DFT results

* GaAs, migration of the oxygen interstitial, zinc-blende, neutral charge state: RPA+ on HSE06's orbitals activation energy for 3D migration 1.67 eV
* Y3TaO7 (space group Cmcm): r2SCAN meta-GGA energy above the ground-state hull 0.0 meV/atom, crystal binding energy relative to isolated atoms 7.37 eV/atom, crystal density 6.41 g cm⁻³, DFT+SOC formation energy -3.712 eV/atom
* NiMnO2F2 (space group P2/c), (110) surface, ending in F over O, from the bulk band edges: HSE06 hybrid DFT EA 4.97 eV
* HP2-SiS2, neutral sulfur vacancy (V_S), site 4e at 0.26 0.14 0.25, S-rich: r2SCAN meta-GGA defect formation energy 2.34 eV
* Gd3(BO3)S3 (space group P-1), (001) surface, ending in S over S and Gd: r2SCAN meta-GGA average surface stress (f_xx + f_yy)/2 (positive in tension) 2.7 N/m
* FeCoAl2 (space group I4/mmm), (101) surface, ending in half a plane of Fe over Al: r2SCAN meta-GGA average surface stress (f_xx + f_yy)/2 (positive in tension) 2.5 N/m
* Mg3Cs4H10 (space group Cmce), lithium-for-magnesium substitution (Li_Mg), site 4a at 0 0 0: r2SCAN with HSE06 band edges ε(+/-) − E_v 2.15 eV, E_c − ε(+/-) 2.12 eV
* AlGaTe3 (space group Cc), magnesium-for-gallium substitution (Mg_Ga): r2SCAN+rVV10 with HSE06 band edges ε(0/-) − E_v 0.04 eV, E_c − ε(0/-) 1.36 eV
* BaP2 (space group P2_1/c), (10-1) surface, outermost layer half a plane of Ba, subsurface Ba and P, from the bulk band edges: HSE06 hybrid DFT EA 2.45 eV
* CaAsO3 (space group P-1), (10-1) surface, outermost layer As, subsurface O: r2SCAN meta-GGA average surface stress (f_xx + f_yy)/2 (positive in tension) 0.3 N/m
* BaSi4O9 (space group P321), phosphorus-for-silicon substitution (P_Si), site 6g at 0.15 0.66 0.41: r2SCAN with HSE06 band edges ε(+/-) − E_v 5.00 eV, E_c − ε(+/-) 1.46 eV
* Bi4In2S9 (space group P-3c1), Bi vacancy, site 4d at 1/3 2/3 0.02: HSE06 hybrid DFT (remark: further charges may be stable) ε(+/-) − E_v 0.44 eV, E_c − ε(+/-) 0.82 eV, ε(-/3-) − E_v 0.44 eV, E_c − ε(-/3-) 0.82 eV
* Cd4BeS5 (space group I-4), S on Cd's site, in the growth that favours it most: r2SCAN with HSE06 band edges (remark: further charges may be stable) formation energy in the +3 charge state with the Fermi level at the valence band maximum 1.06 eV, formation energy in the +2 charge state with the Fermi level at the valence band maximum 0.88 eV, formation energy in the +1 charge state with the Fermi level at the valence band maximum 1.10 eV, formation energy in the 0 charge state with the Fermi level at the valence band maximum 1.80 eV, formation energy in the -1 charge state with the Fermi level at the valence band maximum 3.80 eV, formation energy in the -2 charge state with the Fermi level at the valence band maximum 5.76 eV
* ordered CdTe0.25Se0.5S0.25 (space group I-42m): r2SCAN+rVV10 energy above the ground-state hull 11 meV/atom, crystal binding energy relative to isolated atoms 2.72 eV/atom, crystal density 5.51 g cm⁻³, DFT+SOC formation energy -0.674 eV/atom
* Cr3Si (space group Pm-3n), (110) surface, ending in half a plane of Cr over Cr and Si: r2SCAN meta-GGA surface formation energy 2.71 J/m²
* Ir3Si (space group I4/mcm), (110) surface, outermost layer half a plane of Ir, subsurface Ir: r2SCAN meta-GGA average surface stress (f_xx + f_yy)/2 (positive in tension) 1.6 N/m
* burpalite (ZrCaNa2Si2O7F2), hydrogen interstitial (H_i): DD-RSH-CAM ε(+/-) − E_v 6.48 eV, E_c − ε(+/-) 3.00 eV
* α-quartz SiO2, arsenic–nitrogen defect pair (As_Si–N_O): HSE06 hybrid DFT total magnetic moment in charge state +1 1 μB, total magnetic moment in charge state 0 0 μB
* Ti5Se8 (space group C2/m): r2SCAN meta-GGA formation energy -1.35 eV/atom
* m-HfO2, nitrogen-for-oxygen substitution (N_O): HSE06 hybrid DFT (remark: N_O(+5) may not be converged) ε(5+/4+) − E_v 0.53 eV, E_c − ε(5+/4+) 5.15 eV
* LuNi0.25Mn0.75O3 (space group P2_1/c), chemically disordered alloy: r2SCAN+U formation energy -2.91 eV/atom
* luzonite Ga0.75Al0.25As (space group P-43m): r2SCAN meta-GGA shortest Al–As bond length 2.45 Å, shortest Ga–As bond length 2.46 Å
* In4HgAs4Se (space group R3m), lithium-for-mercury substitution (Li_Hg): r2SCAN+rVV10 with HSE06 band edges ε(0/-) − E_v 0.03 eV, E_c − ε(0/-) 0.27 eV
* Zr3O3N2 (space group Cmcm), aluminum-for-zirconium substitution (Al_Zr), site 4c at 0 0.19 0.25: DD-RSH-CAM (remark: further charges may be stable) ε(0/-) − E_v 1.13 eV, E_c − ε(0/-) 3.69 eV
* (Co0.75Fe0.25)2MnAl (space group Fm-3m), chemically disordered alloy: r2SCAN meta-GGA energy of mixing 16.4 meV/atom, enthalpic interaction parameter 0.175 eV per shared site, total spin moment per atom 1.44 μB per atom, crystal density 6.93 g cm⁻³, excess volume relative to Vegard's law 0.8 %
* diamond-cubic Ge (space group Fd-3m), bismuth–hydrogen defect pair (Bi_Ge–H_i): r2SCAN meta-GGA binding energy for Bi_Ge (q = +1) + H_i (q = -1) → (Bi_Ge–H_i) (q = 0) (energy cost of separating the pair) 1.06 eV
* Mg3NF3 (space group Pm-3m), (110) surface, outermost layer half a plane of Mg2F2, subsurface MgNF: r2SCAN meta-GGA outward relaxation of surface Mg atoms relative to the slab center -0.24 Å, outward relaxation of surface F atoms relative to the slab center 0.16 Å
* ordered CuAlTe0.5Se1.5 (space group C2), selenium vacancy (V_Se), site 4c at 0.25 0.26 0.75: r2SCAN with HSE06 band edges (remark: further charges may be stable) unpaired-electron count n_unp at a net charge of +2 0.00, unpaired-electron count n_unp at a net charge of 0 0.00, unpaired-electron count n_unp at a net charge of -1 1, unpaired-electron count n_unp at a net charge of -2 0.00
* 4H-SiC, nitrogen–oxygen defect pair (N_C–O_i): r2SCAN meta-GGA binding energy for N_C (q = +1) + O_i (q = 0) → (N_C–O_i) (q = +1) (energy cost of separating the pair) 0.38 eV, binding energy for N_C (q = +1) + O_i (q = -2) → (N_C–O_i) (q = -1) (energy cost of separating the pair) 1.58 eV
* ordered Mg0.5Hg0.5S (space group P3m1), fluorine-for-sulfur substitution (F_S), site 1b at 1/3 2/3 0.1, in the growth that favours it most: r2SCAN with HSE06 band edges midgap formation energy 1.25 eV
* monoclinic ZrO2 (space group P21/c), interstitial F next to interstitial F: HSE06 hybrid DFT (remark: the host may rearrange around F_i–F_i(0); F_i(+1) can rearrange into a lower defect; F_i can rearrange into a lower defect) binding energy for Fermi level at the host's own trapped hole's level (energy cost of separating the pair) 1.04 eV
* Ge3O4 (space group P42/mbc), O vacancy, site 8g at 0.33 0.83 0.25: HSE06 hybrid DFT (remark: further charges may be stable) ε(-/2-) − E_v 2.31 eV, E_c − ε(-/2-) 0.87 eV